DFT results

We ran HSE on Cl occupying the oxygen site in a-InGaZnO4 cooled from the melt at 270 K/ps (at an O site originally bonded to Ga at 1.84 Å, Zn at 2.05 Å, In at 2.14 Å, Zn at 2.18 Å) (remark: a learned potential made the glass; not checked against measurements; one site in one model) and found that its O vacancy filling energy relative to ½Cl2 (q = 0 empty, q = +1 filled, EF at the CBM, negative if exothermic) is -1.33 eV and its O vacancy filling energy relative to ½Cl2 (q = +2 empty, q = +1 filled, EF at the CBM, negative if exothermic) is -2.52 eV. We ran r²SCAN+rVV10 on a shorted capacitor of polar (Pca21) ZrO2 (001) between V-ended VN(111) electrodes (8 cation planes thick, rock-salt VN strained to fit the film, abrupt single-domain model, polarization counted from cubic fluorite) (remark: not checked against measurements) and found that its minimum principal strain of the electrode matched to the film (tensile positive) is 4.8 % and its major principal strain imposed on the electrode to fit the film (positive in tension) is 5.0 %. We ran B2GP-PLYP-D3(BJ)//ωB97X-D3(BJ) on gaseous Ta(NH2)5 (name: pentaamidotantalum) (remark: not checked against measurements) and found that its vertical ionization energy is 8.36 eV, its adiabatic ionization potential is 7.59 eV, its adiabatic electron affinity (AEA) is -0.08 eV and its vertical electron detachment energy of the anion is 0.41 eV. We ran PBEsol ΔSCF on r²SCAN+rVV10 geometries on a Mo atom (in F5Mo; bonded to 5 F, and to Ru of the surface) of the adsorbed product of the step MoF6 → MoF5* + F* on bare Ru(0001) slab (coverage 0.99 per nm²) (remark: not checked against measurements; the product may have lower forms; less sure for a transition metal in a compound) and found that its shift in Mo 3d5/2 core ionisation energy (binding energy plus adsorbate-free surface work function) relative to molybdenum attached to 6 F in MoF6 gas is -7.87 eV. We ran ωB97M-V//ωB97X-D3(BJ) on the gas-phase dissociative electron attachment e⁻ + SnMe2Br2 → SnMe2Br⁻ + Br (remark: not checked against measurements) and found that its thermochemical onset at 0 K is 1.03 eV. When the reaction CH3C(O)2CHC(CH3)O* → acac* + O* on Mo(110) (acac: acetylacetonate) is calculated with rev-vdW-DF2, the breaking C-O bond distance at the TS is 1.75 Å, the magnitude of the imaginary frequency at the transition state in the rigid-slab approximation is 318 cm⁻¹, the net QTAIM charge on the adsorbate in the transition state is -2.38 e and the zero-point energy correction to the forward activation energy is -0.03 eV. We ran r²SCAN+rVV10 on partially F-substituted Si(111):Cl (one Cl per top Si atom, 2.6 Cl nm⁻² exchanged for F) (1.15 nm² cell) (remark: from a provisional projection) and found that its average ICOHP of the F-Si bonds for added F coordinated to 1 Si is -8.11 eV and its mean F-Si bond order (ICOBI) for added F bonded to 1 Si is 0.67. When the gas-phase conversion of Zn(C2H5)2 to Zn(C2H5)Cl via protonolysis by HCl with release of C2H6 is calculated with PW6B95-D3(BJ)//ωB97X-D3(BJ), the ΔrH(298 K) is -175.9 kJ mol⁻¹. When an O atom (bonded to 2 Si at 1.62 to 1.66 Å with an angle of 135°; 0.2 Å into the amorphous SiO2 from the interface) in a stack of nitrided SiO2 on Si0.75Ge0.25(110) strained to Si is calculated with PBEsol ΔSCF on HSE06 geometries (remark: atoms' shifts narrowly missed their lab check; one small model of the interface), the O 1s binding energy shift relative to the average inside the amorphous SiO2 is -1.01 eV, the initial-state O 1s core-level shift with respect to the average line position inside the a-SiO2 is 0.11 eV and the core-hole screening contribution to the O 1s shift with respect to the average line in the interior of the amorphous SiO2 is -1.12 eV. When (La, Al) co-substituted perovskite SrTiO3 (1 La on Sr sites and 1 Al on Ti sites per 4 formula units) (lowest arrangement found, (111) film at 0% biaxial strain, space group P1, pseudocubic axes a ≤ b ≤ c) is calculated with r²SCAN+rVV10 (remark: not checked against measurements; functionals disagree on how polar it is; for one orientation of the dopants; omits the quantum motion that keeps real SrTiO3 non-polar; includes local shifts around the defects), the average polar displacement of Ti along a is 0.001 Å, the avg. Ti polar shift ∥ b is 0.003 Å, the average c-axis polar displacement of titanium atoms is 0.006 Å and the ionic polarisation using formal charges is 0.7 μC cm⁻². We ran r²SCAN+rVV10 on a freestanding (001)-oriented rutile TiO2 (P42/mnm) film 12 cation layers thick (bare) (remark: not checked against measurements) and found that its mean cation q_Bader (cation layer 1 from the surface, two-face average) is 2.22 e, its mean cation q_Bader (cation layer 2 from the surface, two-face average) is 2.32 e, its mean cation q_Bader (cation layer 3 from the surface, two-face average) is 2.32 e, its mean cation q_Bader (cation layer 4 from the surface, two-face average) is 2.35 e, its mean cation q_Bader (cation layer 5 from the surface, two-face average) is 2.35 e and its mean cation q_Bader (cation layer 6 from the surface, two-face average) is 2.35 e. We ran PBEsol on rescaled r²SCAN geometries on a suspended (0001)-oriented film, 1.11 nm in thickness, of MoP in No. 187 (7 atomic layers, both faces Mo-terminated, 300 K, current along [11-20]) (remark: not checked against measurements) and found that its width-normalized ballistic conductance at ΔEF = -0.2 eV is 11.7 G₀/nm, its width-normalized ballistic conductance at ΔEF = -0.1 eV is 11.3 G₀/nm, its width-normalized ballistic conductance at ΔEF = +0.1 eV is 9.24 G₀/nm and its width-normalized ballistic conductance at ΔEF = +0.2 eV is 9.19 G₀/nm.